DFT results

r²SCAN run on YMn3O5 in P3m1 finished: computed band gap = 0.45 eV
r²SCAN run on TbY7H16 in Fm-3m finished: compression modulus = 85 GPa
r²SCAN run on barium arsenate (Ba3(AsO4)2) in R-3m finished: G = 36 GPa, modulus of elasticity = 94 GPa
r2SCAN+rVV10 run on MnAu2 in Cmcm finished: site magnetic moment (max.) = 4.22 μ_B, saturation magnetization = 0.00 T, magnitude of the spin polarization at the Fermi level = 0.00 %, energetic preference for ferromagnetism over the lowest-lying alternative ordering = -73.4 meV per magnetic atom; vs lab value: MnAu2 (tetragonal, I4/mmm): ordered moment 3.04 μB (for Mn, 290 K), saturation moment per atom 1.16 μB (in a saturating field, field-induced ferromagnetic state, extrapolated to infinite field and 0 K, magnetization)